Calculations on Ti₄RuAu (P4/mmm, no. 123) (under uniaxial strain of +3.6% in the [001] direction) with LDA (remark: doubtful) yield a ΔE vs. the undeformed cell of 5.901 meV per atom.

Calculations on NiGaPb2O6 (R3) with r2SCAN yield a mean density of states in a window of roughly ±0.2 eV centred on E_F of 0.207 states/eV per atom, an electron spin polarization in an energy window around E_F of 41.39 % and a largest atomic spin magnetic moment of 1.668 μ_B.

Calculations on MnPtCo₂ (P4/mmm, no. 123) with PBEsol (remark: doubtful) yield a magnetocrystalline anisotropy energy E_MCA (positive favors an easy axis) of 0.568 meV per atom and a magneto-crystalline anisotropy energy (MAE) per volume (positive values favour an easy axis) of 7.845 MJ/m³.

With HLE17, we obtain for NiCoAl₂ (P4/mmm, no. 123) a magnetic moment of 0.25 Bohr magnetons per atom.

With DSH, we obtain for BaNaAlF₆ (P312, no. 149) (at p = 1.5 GPa) a theoretical band gap of 13.07 eV.

With rVV10, we obtain for CGa₄Cl₆O (R3m, no. 160) a reciprocal of the direction-averaged inverse hole effective mass of 1.123 m₀.

Calculations on GeTeSe (P-3m1, no. 164) with rev-vdW-DF2 yield an atomic volume of 24.9 Å³/atom.

With HISS, we obtain for krypton (Im-3m, no. 229) (at p = 4 GPa) a theoretical band gap of 9.61 eV. Measurements on Kr (solid) at ambient pressure find a band gap of 11.6 eV (direct).